Computed values

ZrO$_2$ in the tetragonal P42/nmc structure with Bi replacing 18.8% of the cations, charge-balanced by vacancies on 4.69% of the O sites, stress-free, Zr$_{26}$Bi$_6$O$_{61}$ SQS supercell, one configuration by r²SCAN+rVV10 -> mean Bader charge on Bi atoms 1.99 e, mean Bader charge on Zr atoms 2.69 e, mean Bader charge on O atoms -1.34 e
ZrO$_2$ in the tetragonal P42/nmc structure with Bi replacing 6.25% of the cations, charge-balanced by vacancies on 1.56% of the O sites, stress-free, Zr$_{30}$Bi$_2$O$_{63}$ SQS supercell, one configuration by r²SCAN+rVV10 -> mean Bader charge on Bi atoms 1.98 e, mean Bader charge on Zr atoms 2.69 e, mean Bader charge on O atoms -1.34 e
polar Pca2₁ phase of Hf$_{0.5}$Zr$_{0.5}$O$_2$ with 12.5 cat.% Bi and compensating vacancies on 3.12% of O sites, stress-free, Hf$_{14}$Zr$_{14}$Bi$_4$O$_{62}$ SQS supercell, one configuration by r²SCAN+rVV10 -> mean Bader charge on Bi atoms 1.97 e, mean Bader charge on Hf atoms 2.73 e, mean Bader charge on Zr atoms 2.68 e, mean Bader charge on O atoms -1.35 e